First-principles data

formula & system & method & remark & result \\
\hline
pristine TiN(100) & reaction Zr(NMe2)4 → C8H23N4Zr* + H* (by C-H scission, with the H going to the surface's N; Zr(NMe2)4 = tetrakis(dimethylamido)zirconium), surface cell area 1.16 nm² & RPBE//r2SCAN+rVV10 & r2SCAN+rVV10 missed its lab check on barriers & surface reaction barrier starting from the adsorbed state 1.47 eV; saddle-point energy relative to the isolated reactants 2.05 eV \\
Si(100) 2×1 with each dimer OH-capped on one atom and H-capped on the other, the OH-capped atoms all on the same side of the row & etch step (*Si)2(*SiH)Si(OH) + HCl(g) → (*Si)2(*SiH)SiCl + H2O(g) (HCl replacing OH), 1.18 nm² supercell & ωB97M-V//r2SCAN+rVV10 & r2SCAN+rVV10 missed its lab check on barriers & E(TS) − E(adsorbed state) 0.53 eV; ΔETS (relative to the separated reactants) 0.10 eV; transition-state energy relative to the adsorbed products 0.80 eV \\
otherwise H-covered Si(110) & reaction CH3* + H* → CH4(g) (recombinative desorption) at two bonded surface atoms (Si-CH3 and Ge-H), 1.25 nm² cell & rev-vdW-DF2//r2SCAN+rVV10 & r2SCAN+rVV10 missed its lab check on barriers; a higher saddle may lie on the way & activation energy barrier (Ea) 2.42 eV; energy barrier of the reverse surface reaction, from adsorbed products 1.33 eV \\
α-cristobalite SiO2 cut along the (101) plane and hydroxylated to 4.9 Q³ Si–OH groups per nm² & etch step (*O)2Si(OH)2 + H2O(g) + NH3(g) → (*O)Si(OH)3 + *OH + NH3(g) (H2O breaking the Si-O back bond, with NH3 as the proton's relay; once the site has reacted with 1 H2O), cell area 1.63 nm² & HSE06-D3(BJ)//r2SCAN+rVV10 with a CCSD(T) cluster correction & r2SCAN+rVV10 missed its lab check on barriers; a higher saddle may lie on the way; the saddle covers only a later part of the step & E_act (adsorbed reactants → TS) 1.10 eV; ΔETS vs. isolated reactants -0.17 eV \\
β-Si3N4(0001) with 6.0 OH and 6.0 NH per nm², carrying the product of O-H* + MoOF4 → O-MoOF3* + HF & reaction MoOF3* + H2 → MoHOF2* + HF, surface cell area 1.50 nm² & HSE06-D3(BJ)//r2SCAN+rVV10 & not checked against measurements; the precursor's own reaction is doubtful; the slab has a lower form & surface reaction barrier starting from the adsorbed state 1.61 eV; saddle-point energy relative to the isolated reactants 1.49 eV; reaction energy to the adsorbed products, relative to the separated reactants 0.63 eV; ΔE, separated reactants → separated products 1.20 eV; reaction energy from the separated reactants to the separated products, with the surface annealed 1.14 eV; ΔE_des (gaseous product) 0.57 eV \\
m-HfO2(001) surface hydroxylated with 7.6 bridge-bonded OH per nm² & reaction O-H* + O-MoO2Cl* → (O)2MoO2* + HCl (later ligand exchange; following O-H* + MoO2Cl2 → O-MoO2Cl* + HCl; the grafted Mo is bonded to two O and one OH of the surface), 1.06 nm² supercell & HSE06-D3(BJ)//r2SCAN+rVV10 & r2SCAN+rVV10 missed its lab check on barriers; a lower path may exist; the products lie above the transition state; the saddle covers only part of the step & activation energy barrier (Ea) 0.55 eV; max(Ej − Ei) over all states i and later states j of the reaction path, including the desorbed state 1.73 eV \\
amorphous Al2O3 with 7.2 F per nm² & reaction SiMe3(NMe2) → SiMe3* + NMe2* (SiMe3(NMe2) = (dimethylamino)trimethylsilane), 1.11 nm² cell & HSE06-D3(BJ)//r2SCAN+rVV10 & r2SCAN+rVV10 missed its lab check on barriers; one patch of a glass that a learned potential made; the slab has a lower form & surface reaction barrier starting from the adsorbed state 2.18 eV; saddle-point energy relative to the isolated reactants 0.26 eV \\
bare (0001) face of ruthenium & reaction RuO4 → RuO4* (between the inhibitors) at a full inhibitor layer of butanethiol (bound by BuSH → C4H9S* + ½ H2; 5.7 per nm²), surface cell area 1.57 nm² & r2SCAN+rVV10 & not checked against measurements; the adsorbed precursor is ionized, so this holds only at about one per cell; the inhibitors move aside, over an unknown barrier; the top may be a constrained point on the way into the layer & surface reaction barrier starting from the adsorbed state 1.39 eV \\